Simulation summary

The F–N complex (F_i–N_O) in α-quartz SiO2 in P3_221 (charge -1, spin 1/2, about C1 symmetry, nucleus: F with 1 Si at 1.72 Å, part of the defect, 2.22 Å from the atom with the most spin) was studied in HSE06 (remark: in a test radical the isotropic part was over 25% off the all-electron value), where its smallest-magnitude principal value of the ¹⁹F hyperfine tensor equals 49.2 MHz, its intermediate-magnitude principal value of the ¹⁹F hyperfine tensor equals 49.6 MHz, its principal fluorine-19 hyperfine coupling of greatest magnitude equals 532 MHz and its core spin-polarization component of the ¹⁹F isotropic HFCC equals -110 MHz. Within HSE06, the F–F complex (F_i–F_O) in ZnGaInO4 in P2/m (Ga and Zn ordered in rows, charge +2, spin 1, on the O site with 2 Ga and 2 Zn at a mean 1.99 Å, about C1 symmetry, nucleus: F with 1 Ga at 1.89 Å and 2 Zn at 2.00 to 2.03 Å, part of the defect, 4.51 Å from the atom with the most spin) (remark: the defect's images may have set the spin's place; in a test radical the isotropic part was over 25% off the all-electron value) is found to have a smallest-magnitude principal value of the ¹⁹F hyperfine tensor of -0.32 MHz, an intermediate-magnitude principal value of the ¹⁹F hyperfine tensor of -8.06 MHz, a principal fluorine-19 hyperfine coupling of greatest magnitude of 47.7 MHz and a core spin-polarization component of the ¹⁹F isotropic HFCC of -13.5 MHz. Within HSE06, the H–F complex (H_i–F_O) in monoclinic ZrO2 (charge +1, spin 1/2, on the O site with 3 Zr at a mean 2.09 Å, about C1 symmetry, nucleus: F with 3 Zr at 2.21 to 2.29 Å, 1 H at 2.31 Å and 1 O at 2.49 Å, part of the defect, 2.23 Å from the atom with the most spin) (remark: this charge is never the stable one; in a test radical the isotropic part was over 25% off the all-electron value) is found to have a smallest-magnitude principal value of the ¹⁹F hyperfine tensor of -4.97 MHz, an intermediate-magnitude principal value of the ¹⁹F hyperfine tensor of -6.38 MHz, a principal fluorine-19 hyperfine coupling of greatest magnitude of 6.74 MHz and a core spin-polarization component of the ¹⁹F isotropic HFCC of -0.63 MHz. Within HSE06, the vacancy–F complex (V_Si–F_C) in 4H-SiC (4H polytype, charge +2, spin 3/2, on the hexagonal site of Si and the quasi-cubic site of C, about Cs symmetry, nucleus: F with 2 Si at 1.89 to 1.90 Å, part of the defect, 3.29 Å from the atom with the most spin) (remark: a state with opposed spins is lower; not HSE06's ground state; in a test radical the isotropic part was over 25% off the all-electron value) is found to have a smallest-magnitude principal value of the ¹⁹F hyperfine tensor of 0.37 MHz, an intermediate-magnitude principal value of the ¹⁹F hyperfine tensor of 1.02 MHz, a principal fluorine-19 hyperfine coupling of greatest magnitude of 13.2 MHz and a core spin-polarization component of the ¹⁹F isotropic HFCC of -3.51 MHz. Within HSE06, the F–F complex (F_i–F_O) in bixbyite In2O3 (charge +1, spin 1/2, about C1 symmetry, nucleus: F with 3 In at 2.16 to 2.31 Å, 1 O at 2.39 Å and 1 F at 2.41 Å, part of the defect, 2.39 Å from the atom with the most spin) (remark: in a test radical the isotropic part was over 25% off the all-electron value) is found to have a smallest-magnitude principal value of the ¹⁹F hyperfine tensor of -39.3 MHz, an intermediate-magnitude principal value of the ¹⁹F hyperfine tensor of -40.5 MHz, a principal fluorine-19 hyperfine coupling of greatest magnitude of 161 MHz and a core spin-polarization component of the ¹⁹F isotropic HFCC of -45.8 MHz. Within HSE06, F on O's site in HfZrO4 in Pc (polar orthorhombic phase, Hf and Zr in alternate (001) planes, charge 0, spin 1/2, on the O site with 1 Hf and 2 Zr at a mean 2.11 Å, about C1 symmetry, nucleus: F with 2 Zr at 2.20 to 2.30 Å, 1 Hf at 2.23 Å and 1 O at 2.47 Å, part of the defect, 2.2 Å from the atom with the most spin) (remark: in a test radical the isotropic part was over 25% off the all-electron value) is found to have a smallest-magnitude principal value of the ¹⁹F hyperfine tensor of -10.9 MHz, an intermediate-magnitude principal value of the ¹⁹F hyperfine tensor of 11.4 MHz, a principal fluorine-19 hyperfine coupling of greatest magnitude of -11.9 MHz and a core spin-polarization component of the ¹⁹F isotropic HFCC of -1.48 MHz. F on O's site next to interstitial F in monoclinic HfO2 in P21/c (charge +1, spin 1/2, on the O site with 3 Hf at a mean 2.08 Å, about C1 symmetry, nucleus: F with 1 O at 2.13 Å, 3 Hf at 2.22 to 2.47 Å and 1 F at 2.29 Å, part of the defect, 2.13 Å from the atom with the most spin) was studied in HSE06 (remark: a lower, rearranged state exists; in a test radical the isotropic part was over 25% off the all-electron value), where its smallest-magnitude principal value of the ¹⁹F hyperfine tensor equals 164 MHz, its intermediate-magnitude principal value of the ¹⁹F hyperfine tensor equals 168 MHz, its principal fluorine-19 hyperfine coupling of greatest magnitude equals 616 MHz and its core spin-polarization component of the ¹⁹F isotropic HFCC equals -102 MHz. The F–C complex (F_i–C_i) in diamond cubic Si in Fd-3m (charge 0, spin 1/2, about Cs symmetry, nucleus: F with 1 Si at 1.66 Å, part of the defect, 2.7 Å from the atom with the most spin) was studied in HSE06 (remark: sensitive to the k-mesh; rough, as it's sensitive to the k-mesh; in a test radical the isotropic part was over 25% off the all-electron value), where its smallest-magnitude principal value of the ¹⁹F hyperfine tensor equals -5.18 MHz, its intermediate-magnitude principal value of the ¹⁹F hyperfine tensor equals -9.60 MHz, its principal fluorine-19 hyperfine coupling of greatest magnitude equals -9.69 MHz and its core spin-polarization component of the ¹⁹F isotropic HFCC equals 2.33 MHz.